Computed values

Calculations on Nb4Mn3Fe (No. 47) ((010) plane strained biaxially by +1.6%, remaining dimensions unchanged) with DFT-PBEsol yield a magnetic moment per atom of 0.10 μ_B/atom.

With DFT-PBEsol, we obtain for Na2ZnSnS4 (No. 121) an average volume per atom of 24.5 Å³/atom.

Calculations on Ni2CuGa (P4/mmm) with DFT-HSE06 yield a formation enthalpy of -0.27 eV per atom.

With TPSS, we obtain for Cr4AgHgSe8 (F-43m) a near-Fermi-level density of states (DOS, window half-width ≈ 0.4 eV) of 0.314 states/eV per atom, a DOS spin polarization near E_F of 59.73 % and a largest local magnetic moment (spin contribution) of 2.993 μ_B.

Calculations on FePt6Cu (No. 123) with DFT-PBEsol (remark: doubtful) yield an E_MCA (positive: easy axis, negative: easy plane) of 0.103 meV atom⁻¹ and a magneto-crystalline anisotropy energy (MAE) per volume (positive values favour an easy axis) of 1.161 MJ/m³.

Calculations on IrMn7 (No. 225) (uniaxial strain ε = -0.5% along [001]) with MACE-MPA-0 (machine-learned potential) yield a strain energy per atom of 0.111 meV atom⁻¹ and a uniaxial stress σ (positive in tension) of -0.593 GPa.

With rMS-RPBEl, we obtain for Ti3AuIn2 (P4/mmm) (+1.5% biaxial strain in the (001) plane) a near-Fermi-level density of states (DOS, window half-width ≈ 0.2 eV) of 0.877 states/eV per atom, a strain energy per atom of 3.624 meV atom⁻¹ and a half-trace of the in-plane stress tensor (compression negative) of 2.334 GPa.

Calculations on Zr8Co2N (No. 12) with vdW-DF yield a computed E_gap of 0.00 eV.

Calculations on MgTaIr2 (No. 123) with vdW-DF yield a near-Fermi-level density of states (DOS, window half-width ≈ 0.2 eV) of 0.689 states/eV per atom and an avg. Fermi velocity v_F of 4.131 10⁵ m/s.

Calculations on M'-type LuTaO4 (-1% equibiaxial strain in (100)) with DFT-PBEsol yield a conduction-band effective mass of 1.83 m₀.

Calculations on Zr3Ir2RhGa3 (No. 189) with PET-MAD-S 1.6 (machine-learned potential) (remark: doubtful: it relaxed to a cell whose proportions differ from the given one's by over 8%; without LO-TO splitting) yield a top zone-centre optical mode of 252 1/cm.

Calculations on Mg3Pt3Cu2 (No. 71) with DFT-PBEsol yield a near-Fermi-level density of states (DOS, window half-width ≈ 0.2 eV) of 0.399 states/eV per atom.